When monoclinic ordered Y$_{2}$Sc$_{0.5}$In$_{0.5}$N$_{3}$ (space group Pm, no. 6) is calculated with r2SCAN+D3(BJ) (remark: doubtful: it includes the strain energy of another functional's geometry), the E$_{mix}$ (ref. Sc$_{5}$InN$_{6}$ and Y$_{5}$InN$_{6}$, both P2/m) is 32.22 meV per atom.